First-principles data

According to PBEsol, Ir3RhIn4 (I4/mmm, No. 139) has a wavenumber of the lowest-lying optical phonon at the Brillouin zone centre (negative if imaginary) of 78.02 cm-1.
At the MACE-MPA-0 (machine-learned potential) level, PdAu2Sn4 (C2/m, No. 12) shows a wavenumber of the lowest-lying optical phonon at the Brillouin zone centre (negative if imaginary) of 33.80 cm-1.
At the PBEsol level, La4RhIn (C2/c) shows a wavenumber of the lowest-lying optical phonon at the Brillouin zone centre (negative if imaginary) of 24.52 cm-1.
At the PBEsol level, Hf2Rh6C (Fm-3m, No. 225) shows a wavenumber of the lowest-lying optical phonon at the Brillouin zone centre (negative if imaginary) of 97.72 cm-1.